Calculated properties

HISS run on MgO in Fm-3m, Sn on Mg's site, net spin 1 μB at charge +1 and 0 μB at charge 0 (remark: one charge is never the lowest (negative U); this method missed its lab check) finished: (+1/0) donor level above the valence band = 5.09 eV, (+1/0) donor level below the conduction band = 2.72 eV
PBEsol (partly with r2SCAN force constants) + T-matrix run on wurtzite GaN in P63mc, W on Ga's site, charge +1, 2 unpaired electrons (remark: not checked against measurements; the defect's scattering is probably a little low; a charged defect's resonance can depend on the cell's size; leaves out scattering by the defect's spin or reorientation; from a small supercell, whose images affect the defect strongly) finished: first (lowest) phonon-scattering resonance frequency, from phase shifts, whether sharp or broad = 2.2 THz